Calculations on BaPdAs2 (Cmcm) with r2SCAN with spin–orbit coupling (remark: The undoped crystal's own electrons and holes change the coefficient by 10 μV/K or more up to 10²¹ per cm³ at 300 K, up to 10²¹ at 600 K and up to 10²¹ at 900 K, and the second set's often at heavier doping and lower temperature too. Those values, of which some even have their sign reversed, hang on the overlap, and on giving electrons and holes the same relaxation time. r2SCAN can close a real gap. HSE06 gives these bands no gap) yield an intrinsic carrier conc. (T = 300 K) of 2.2e+21 cm⁻³, an intrinsic carrier conc. (T = 600 K) of 2.2e+21 cm⁻³ and an intrinsic carrier conc. (T = 900 K) of 2.3e+21 cm⁻³.
With HSE06 with spin–orbit coupling, we obtain for CaSn5Se6 (C2/m) an intrinsic carrier conc. (T = 300 K) of 2.6e+15 cm⁻³, an intrinsic carrier conc. (T = 600 K) of 3.8e+17 cm⁻³ and an intrinsic carrier conc. (T = 900 K) of 3.4e+18 cm⁻³.
Calculations on AgF (Pm-3m) with r2SCAN with spin–orbit coupling (remark: The undoped crystal's own electrons and holes change the coefficient by 10 μV/K or more up to 10²¹ per cm³ at 300 K, up to 10²¹ at 600 K and up to 10²¹ at 900 K, and the second set's often at heavier doping and lower temperature too. Those values, of which some even have their sign reversed, hang on the overlap, and on giving electrons and holes the same relaxation time. r2SCAN can close a real gap. HSE06 gives these bands a gap of 1.18 eV) yield an intrinsic carrier conc. (T = 300 K) of 5.2e+19 cm⁻³, an intrinsic carrier conc. (T = 600 K) of 1e+20 cm⁻³ and an intrinsic carrier conc. (T = 900 K) of 1.7e+20 cm⁻³.
Calculations on half-Heusler NbIrGe with r2SCAN with spin–orbit coupling (remark: The undoped crystal's own electrons and holes change the coefficient by 10 μV/K or more up to 10¹⁹ per cm³ at 900 K, and the second set's often at heavier doping and lower temperature too. Those values hang on the gap, and on giving electrons and holes the same relaxation time. HSE06 gives these bands a gap of 1.27 eV) yield an intrinsic carrier conc. (T = 600 K) of 3.8e+16 cm⁻³ and an intrinsic carrier conc. (T = 900 K) of 1.1e+18 cm⁻³.